rev-vdW-DF2 on r²SCAN+rVV10 geometries gives the reaction Si-O + NH3 → Si-NH2 + H-O of one molecule with one Si-O bond in ZrSiO₄ glass (average of 3 typical bonds) (remark: barely checked against measurements; a learned potential made the glass; probably about 0.2 eV too low, to judge by coupled cluster on molecules; the search is unsure in glasses with a metal; at some sites a higher saddle may lie on the way) a TS energy (relative to the isolated molecule and bare glass) of 2.07 eV.

harmonic transition-state theory on RPBE//rev-vdW-DF2 predicts that the CH₃CH(CH₃)NCCH₃* → CH₃C(CH₃)NCCH₃* + H* step on the (101) face of Al/Cu-terminated θ-CuAl₂ has a log10(kf/s⁻¹) at 200 °C of -1.1, a log10(kf/s⁻¹) at 300 °C of 1.3, a log10(kf/s⁻¹) at 400 °C of 3.0 and a log10 kb (s⁻¹ per site, unit coverages) at 300 °C of 6.6.

RPBE//r²SCAN+rVV10 gives the reaction O-H* + BMe3 → O-BMe2* + CH4 (first ligand exchange) on hydroxylated α-Al₂O₃(0001) surface bearing 15.3 bridging OH per nm² (simulation box cross-sectional area: 1.37 nm2) (remark: not checked against measurements) a ΔE_ads of the pre-reaction complex (negative when bound) of 0.32 eV, a final-state energy with the by-product desorbed, referenced to the isolated reactants of -0.59 eV, a relative energy of the adsorbed product state before desorption (separated reactants = 0) of -0.50 eV and an E_des of the gas-phase product of -0.09 eV.

harmonic transition-state theory on r²SCAN+rVV10//rev-vdW-DF2 gives the reaction CH3CH2I* → CH2CH2I* + H* on Rh(111) precovered with 1.9 (EtCp) per nm² (1.57 nm² cell) (remark: the same calculation in rev-vdW-DF2 missed its lab check on clean surfaces' barriers; the barrier may be too high, as the path starts above the reactants' lowest state; any barrier to entering the layer is left out; only an estimate, as no saddle converged; the slab's lower magnetic state isn't used; may be too fast, as any rise to the separated fragments isn't counted; a reactant or product has no intact minimum; further bonds break past the saddle) a base-10 logarithm of the reaction probability per incident gas molecule at 300 °C, if not blocked by the layer of -0.2.

r2SCAN meta-GGA gives RhAl (rhodium aluminide) (No. 221) (fully relaxed (110)[001] shear deformation) (remark: past the first instability in r2SCAN) a volumetric strain at a shear strain of 21% of 2.9 %, a volumetric strain at a shear strain of 24.5% of 3.8 %, a volumetric strain at a shear strain of 28% of 4.7 %, a volumetric strain at a shear strain of 31.5% of 5.6 % and a volumetric strain at a shear strain of 35% of 6.6 %.

HISS gives Sn on Zn's site with added H near the interface of amorphous Al2O3 on ZnO(11-20) (d_int = 2.3 Å (in ZnO, from interface #1)) (remark: one site in one model; not checked against measurements) a detachment energy of hydrogen as a free atom, with the charge state staying at +2 of 1.15 eV, a detachment energy of hydrogen as a free atom, with the charge state staying at +1 of 2.33 eV, a H binding energy Eb (free-atom reference, EF at the ZnO VBM, positive = bound) of 4.71 eV, a binding energy relative to an isolated H atom with the Fermi level at midgap of ZnO (positive = bound) of 2.99 eV and a H removal energy referenced to the free atom at EF = Ev + Eg of ZnO (positive if bound) of 1.92 eV.

r2SCAN meta-GGA predicts that Mn on Ga's site in alpha-Ga2O3 (R-3c) (charge +1, 3 unpaired electrons) has an on-site force constant of Mn along the softest direction of 27.1 eV/Å², an on-site force constant of Mn along the intermediate principal axis of 29.1 eV/Å² and a Mn self-force constant along the stiffest principal axis of 29.1 eV/Å².

r²SCAN with a full core hole predicts that the O atom (of those within 4 Å) whose 1s level changes most at an O vacancy (charge 0) in a-InGaZnO (In:Ga:Zn = 1:3:2) (remark: such values missed their lab check; a learned potential made the glass; some sites include a lasting rearrangement of the glass) has an E_onset(defect) − E_onset(defect-free) for the O K edge of the same atom, averaged over 32 sites of -0.19 eV, an edge-onset shift ΔE in the O K-edge absorption spectrum versus the same atom in the defect-free host, lowest of 32 sites of -0.74 eV, a defect-induced shift of the O K-edge XAS onset for the same atom (highest of 32 sites) of 0.40 eV, an O K-edge NEXAFS onset shift scatter (1σ, N = 32 sites) of 0.34 eV, an average defect-induced shift in the oxygen K-edge absorption onset over the 10 sites with 2 Ga and 1 Zn bonded neighbours, each referenced to the same atom without the defect of -0.10 eV and an average defect-induced shift in the oxygen K-edge absorption onset over the 5 sites with 1 Ga and 3 Zn bonded neighbours, each referenced to the same atom without the defect of -0.07 eV.

r2SCAN meta-GGA predicts that one B atom captured by the Si monovacancy in CoSi (cobalt monosilicide) (No. 198) (B adjacent to 7 Co and 6 Si) (remark: rough, from a coarse k-mesh) has a trace of the relaxation volume tensor of -4.5 Å³.

r²SCAN+rVV10 on r²SCAN geometries predicts that decohesion at a (0001) layer of aluminum atoms substituting for ruthenium in Ru (ruthenium) (No. 194) (aluminum sheet concentration 7.9/nm², equivalent to 1 in every 2 primitive planar cells, neutral supercell, split at an interlayer distance of 2.13 Å) (remark: not checked against measurements; r2SCAN probably overstates the clean faces' magnetism) has a relaxed cleavage energy (sum over both faces) of 5.40 J/m^2.

r²SCAN-D4//ωB97X-D3(BJ) gives the gas-phase ligand exchange Al(C2H5)3 + SiCl(CH3)3 → Al(C2H5)2Cl + Si(CH2CH3)(CH3)3 (remark: not checked against measurements) an enthalpy of reaction at 298 K of -68.0 kJ/mol.

r2SCAN meta-GGA predicts that a Zn atom (bonded to 4 O; 3.17 Å from the defect) at interstitial H (charge -1; as H on metal; nearest metals Zn at 1.8 Å, In at 1.8 Å, Zn at 3.2 Å, Ga at 3.4 Å and Ga at 3.7 Å) in a-InGaZnO (In:Ga:Zn = 4:1:1) (remark: such values missed their lab check; a learned potential made the glass; usually not the lowest form at this charge; includes a lasting rearrangement of the glass) has an electric quadrupole interaction constant C_Q(⁶⁷Zn) of -28.1 MHz and an EFG asymmetry parameter η of 0.36.